r2SCAN ΔSCF on r2SCAN+rVV10 geometries run on hydroxylated (1̄11) face of monoclinic-phase ZrO₂ bearing 4.5 bridging OH groups per square nanometer, N atom (bonded to 2 H and C, and to Zr of the surface; donating an H bond to O) of intact adsorbed (3-aminopropyl)triethoxysilane, areal coverage of 0.75 per square nanometer (remark: its lab check passed, but had no case like this; a bond of the surface opens) finished: N 1s core-level binding energy (CLBE, from the surface's pre-adsorption vacuum level, aligned to one measured peak) = 404.03 eV
r2SCAN on PBEsol geometries run on Cu (Fm3̄m), sulfur atoms randomly occupying copper lattice sites, 12.0 for every 100 atomic sites of the perfect crystal finished: approximate relative contribution of copper to the PDOS at EF = 89 %, approximate relative contribution of sulfur to the PDOS at EF = 11 %
ωB97M-V/SMD//B3LYP-D4 run on water-induced Si–Ge bond scission in aqueous SiH₂(GeH₃)-GeH₃ (a molecular model of SiGe), no extra explicit waters, [etchant] = 1 mol/L, direct path with no adduct formed (remark: this method missed its lab check) finished: ΔEel(separated reactants → reactant complex) = -10.4 kJ/mol, transition-state electronic energy relative to separated reactants, Si-O bond making, Si-Ge scission and H transfer = 132.9 kJ/mol, Eel(product complex) − Eel(separated reactants) = -55.3 kJ/mol
HSE06 on r2SCAN geometries run on In-Ga-Zn oxide (amorphous, 4:2:3 metal atomic ratio), O atom (bonded to 2 In and 2 Zn; 2.87 Å from the defect) at an O vacancy with one H 3.5 Å away (charge -1; as H on metal; the missing O was bonded to 3 In and 1 Zn; the metals nearest to the vacant site are In at 1.9 Å, In at 2.2 Å, In at 2.2 Å, In at 2.4 Å and Zn at 2.9 Å) (remark: such values missed their lab check; a learned potential made the glass; it may ionize in a larger cell; metals trap two of the electrons, and in HSE06 such forms are almost never as stable as charge +1; the sign means little, as η is near 1) finished: ¹⁷O quadrupole coupling constant (C_Q) = -2.51 MHz
r2SCAN molecular dynamics run on a-SiO₂ surface model carrying 1.4 free OH per square nanometre, one impact of a neutral 5 eV Cl atom, incidence ⊥ surface, O 0.34 Å off the incident axis at depth 0.6 Å, Si 1.46 Å off it at depth 1.2 Å, slab T = 0 K, depth from the top host atom (+ below, − above) (remark: one trajectory, not a mean; a learned potential made the glass) finished: projectile dNN (t = 112.1 fs) = 2.02 Å, projectile dNN (t = 152.6 fs) = 2.12 Å, projectile dNN (t = 193.1 fs) = 1.97 Å, projectile dNN (t = 233.6 fs) = 2.04 Å
r²SCAN run on Mo (Im-3m), free-standing 1.95 nm diameter [100] nanowire, 60 atoms per repeat (remark: this method missed its lab check on elements' work functions) finished: workfunction ϕ = 4.14 eV
r2SCAN+rVV10 run on Zn_5 cluster on hydroxylated α-Al₂O₃(0001) with 15.3 bridging OH groups per nm², energetically preferred 3D or upright adsorption geometry finished: r_min(Zn-Zn) within the cluster = 2.49 Å, shortest bond length to surface O = 2.11 Å, Q_Bader of the cluster = 0.06 e, net spin magnetisation of the cluster by Hirshfeld partitioning = 0.0 μB, adhesion energy relative to the free cluster frozen in its supported geometry (positive = bound) = 1.28 eV
r2SCAN on HSE06 geometries run on monoclinic HfO2 (P21/c), Sc on Hf's site next to Si on Hf's site, charge 0, spin 1/2, about C1 symmetry, nucleus: O with 1 Si at 1.73 Å and 1 Hf at 2.21 Å, with the most spin (remark: a lower, rearranged state exists) finished: oxygen-17 quadrupole coupling constant (QCC) = 7.99 MHz, Voronoi spin population of the atom = 0.497 electrons
harmonic transition-state theory on RPBE//rev-vdW-DF2 run on reaction Ir(hfac)(CO)2* + H* → Ir(CO)2* + Hhfac* on Ir(211), Hhfac: hexafluoroacetylacetone (enol), hfac: hexafluoroacetylacetonate (remark: the path may rise further; only an estimate, as no saddle converged) finished: lg(kf/s⁻¹) at 200 °C, site-normalised, unit coverages = 0.6, lg(kf/s⁻¹) at 300 °C, site-normalised, unit coverages = 2.9, lg(kf/s⁻¹) at 400 °C, site-normalised, unit coverages = 4.5, log10(k_rev/s⁻¹) at 300 °C, per site at unit coverages = -1.2
LAK on r2SCAN geometries run on amorphous In-Ga oxide (In:Ga = 1:5), Ga atom (bonded to 5 O; 2.33 Å from the defect) at interstitial H (charge -1; as a hydroxyl; nearest metals Ga at 2.3 Å, Ga at 2.8 Å, Ga at 2.8 Å, Ga at 2.8 Å and Ga at 3.2 Å) (remark: such values missed their lab check; a learned potential made the glass; the structure isn't a minimum in HSE06; metals trap two of the electrons, and in HSE06 such forms are almost never as stable as charge +1) finished: quadrupole interaction constant C_Q of the ⁷¹Ga nucleus = -16.3 MHz
PBEsol run on pristine Rh(111), band of the in-plane vibration of H bonded to three Rh (mixed with the up-and-down vibration of H bonded to three Rh; the higher in wavenumber of 2 such; one mode per cell) at the reacting site after the step SiH2Cl* → SiH2* + Cl* (earlier: SiH2Cl2 dissociates at its bond to Cl), in-plane cell area of 1.0 nm² (remark: such values missed their lab check in r2SCAN+rVV10; the product may have lower forms) finished: harmonic frequency = 749 cm-1
HSE06 + one-dimensional multiphonon theory run on zinc-blende ZnS (F-43m), S on Zn's site, net spin 0 μB at charge +2 and 1 μB at charge +1 (remark: the spin is unsure; a lower electronic state was found; depends on where the coupling is taken; such values missed their lab check badly, and real capture can be far faster) finished: direct nonradiative multiphonon hole capture cross section at T = 300 K, initial charge state +1 = 2e-17 cm², direct nonradiative multiphonon hole capture cross section at T = 150 K, initial charge state +1 = 3.4e-19 cm², direct nonradiative multiphonon hole capture cross section at T = 450 K, initial charge state +1 = 9.3e-17 cm², direct multiphonon rate coefficient for hole capture at T = 300 K into the defect with initial charge q = +1 = 2.3e-10 cm³/s, thermal activation energy of σp near 300 K, hole capture by the defect in charge state +1 = 0.12 eV
rev-vdW-DF2 run on bare tetragonal SrTiO3(001), SrO-ended, ordered monolayer of the sulfonic acid C6H6O3S (R-SO3H → RSO3* + H*, R = phenyl, H* on a surface anion), 3.3 molecules/nm², 1 per cell (remark: this kind of calculation missed its lab check; such tilts were far too large) finished: chain tilt θt away from the perpendicular to the surface = 21 degrees
r2SCAN + one-dimensional multiphonon theory with HSE06 coupling run on MgO (Fm3̄m), Pt at the Mg position, net magnetization 1 μB (q = -1), 0 μB (q = -2) (remark: one vibration describes it poorly; from an extrapolated curve; other routes probably dominate; such values missed their lab check badly, and real capture can be far faster) finished: direct nonradiative multiphonon hole capture cross section at T = 300 K, initial charge state -2 = 1.4e-24 cm²
r2SCAN-D4//rev-vdW-DF2 run on solid C12H28GeN2O2Se (SMILES CC1(C)C[N+](C)(C)[Ge-]2([Se-])([O]1)[O]C(C)(C)C[N+]2(C)C), molecular solid, P21/c, 4 f.u. per primitive cell (remark: the same calculation in rev-vdW-DF2 missed its lab check on differences between like compounds) finished: electronic sublimation energy (no vibrational corrections) = 108.1 kJ/mol, sublimation enthalpy at 298 K, estimated as the static lattice energy magnitude minus 2RT = 103.2 kJ/mol, static sublimation energy (D4 dispersion term only) = 65.4 kJ/mol
optB88-vdW//rev-vdW-DF2 run on the reaction SiH2Cl2* → SiHCl2* + H* on Si-terminated CoSi2(111) precovered with 3.4 acac per nm², 1.49 nm² cell, acac: acetylacetonate (remark: the same calculation in rev-vdW-DF2 missed its lab check on clean surfaces' barriers; the surface itself rearranges; the layer rearranges into a lower form than its reference; an adsorbed state may be short-lived; the layer has a lower arrangement that the search missed; counts from the reactant's rearranged layer; the top may be too high, as its layer is in a higher form than the reactant's) finished: forward barrier Ea,fwd, referenced to the adsorbed reactant = 0.64 eV
r²SCAN run on amorphous InGaZnO₄, In atom (bonded to 6 O; 2.89 Å from the defect) at an O vacancy holding one H (charge -1; as H on metal; the missing O was bonded to 2 Ga and 1 Zn; nearest metals Ga at 1.5 Å, Ga at 1.5 Å, Zn at 2.0 Å, Zn at 3.8 Å and In at 3.8 Å) (remark: not checked against measurements; a learned potential made the glass; metals trap two of the electrons, and in HSE06 such forms are almost never as stable as charge +1; without the cell's charged background, about 0.2 eV higher per unit of positive charge; with the core hole its sign may differ) finished: initial-state In 1s binding energy relative to the average for indium in the defect-free film = -0.14 eV, In 1s binding energy shift in the initial-state approximation, relative to the same atom without the defect = 0.02 eV
RPBE//rev-vdW-DF2 run on Ti(N(CH3)2)2Cl2 adsorbed on Si-terminated C54-TiSi2(111) precovered with 8.8 Si per nm², in-plane cell area 1.36 nm² (remark: the same calculation in rev-vdW-DF2 missed its lab check on clean surfaces) finished: adsorption energy E_ads (negative = bound) = 0.83 eV
r2SCAN on HSE06 geometries run on 4H-SiC, Ir in an interstitial position, 4H polytype, charge 0, spin 1/2, about C1 symmetry, nucleus: Si with 4 C at 1.77 to 1.89 Å, 1.77 Å from the atom with the most spin finished: Voronoi spin population of the atom = 0.026 electrons
r2SCAN on HSE06 geometries run on rutile GeO₂ (P4₂/mnm), Mn at the Ge position, charge 0, spin 3/2, about D2h symmetry, nucleus: Ge with 6 O at 1.87 to 1.91 Å, 2.87 Å from the atom with the most spin, mean of 2 alike (remark: the isotropic part lacks core polarization) finished: a_iso(⁷³Ge) = -6.28 MHz, ⁷³Ge dipolar hyperfine constant T (A∥ = a_iso + 2T) = -0.25 MHz
rev-vdW-DF2 run on reaction Ru(dmpd)2(g) + 7/3 H2O(g) → Ru(s) + 11/6 Hdmpd(g) + 7/6 CO2(g) + 7/3 H2(g), Hdmpd: 2,4-dimethyl-1,3-pentadiene, dmpd: 2,4-dimethylpentadienyl (remark: this method missed its lab check, putting depositions too far uphill) finished: ZPE-uncorrected reaction energy (electronic energies only) = 0.02 eV, ΔG_rxn (200 °C, each gas at 1 bar) = -1.97 eV, ΔG_rxn (300 °C, each gas at 1 bar) = -2.29 eV, ΔG_rxn (400 °C, each gas at 1 bar) = -2.62 eV
DD-PBE0 on r2SCAN+rVV10 geometries run on (001)-stacked superlattice of perovskite-structured SrTiO₃ and SrZrO₃, 2 and 2 cation planes in turn, stress-free, space group Pmc21 (remark: not checked against measurements) finished: calculated band gap = 4.5 eV
transition-state theory with Eckart tunneling on PBE0-D3(BJ)//ωB97X-D3(BJ) run on protonolysis reaction RuCl₃F(g) + HF(g) → RuCl₂F₂(g) + HCl(g) (remark: the same calculation in ωB97M-V missed its lab check on rates; a ground state's spin is unsure; needs a change of spin, so may be far slower; another path, which needs no crossing of spins, may set the rate) finished: log10 of the rate constant in cm³ molecule⁻¹ s⁻¹ (100 °C, quintet path, high-pressure limit) = -15.1, log10 of the rate constant in cm³ molecule⁻¹ s⁻¹ (200 °C, quintet path, high-pressure limit) = -14.5, log10 of the rate constant in cm³ molecule⁻¹ s⁻¹ (300 °C, quintet path, high-pressure limit) = -14.1, log10 of the rate constant in cm³ molecule⁻¹ s⁻¹ (400 °C, quintet path, high-pressure limit) = -13.8
r2SCAN ΔSCF on r2SCAN+rVV10 geometries run on OH-terminated β-Ga₂O₃(010) with 5.8 terminal and 5.8 bridging hydroxyls per nm², C atom (in C6H18N3Ti; bonded to 3 H and N; one of 6 alike) of the adsorbed product of the step O-H* + Ti(NMe2)4 → O-Ti(NMe2)3* + HNMe2, areal coverage of 0.73 per square nanometer (remark: its lab check passed, but had no case like this; the product may have lower forms) finished: C 1s core-level binding energy (CLBE, from the surface's pre-adsorption vacuum level, aligned to one measured peak) = 290.52 eV